Computed values

Calculations on the (10-10) surface of Ti3Ta3Ru4Cu2 [P-3m1] (3.8 Å film) with DFT (PBE) yield an E_vac − EF of 3.93 eV.
Calculations on the (0001) surface of Mn3Sn [P63/mmc] (4.2 Å film) with DFT (PBEsol) yield an E_vac − EF of 4.52 eV.
Calculations on the (112̄0) surface of TaNbN₂ [P6̄m2] (4.4 Å film) with vdW-DF-cx yield an E_vac − EF of 3.67 eV.
Calculations on the (100) surface of SrPd2As2 [I4/mmm] (8.7 Å film) with r2SCAN meta-GGA yield an E_vac − EF of 3.90 eV.
With DFT (PBE), we obtain for substitutional Pb on the In site (PbIn) in a sheet of InGaSSe (1 in 9) (remark: doubtful) an E_vac − EF of 5.07 eV.
Calculations on the (001) surface of Ga₂PAs [C2/m] (13.4 Å film) with MS2 yield an E_vac − EF of 4.42 eV.
Calculations on the (110) surface of RuNiAl2 [P4/mmm] (6.3 Å film) with DFT (PBEsol) yield an E_vac − EF of 4.86 eV.
Calculations on the (11-20) surface of NiZnInBi [P3m1] (8.6 Å film) with DFT (PBEsol) yield an E_vac − EF of 4.34 eV.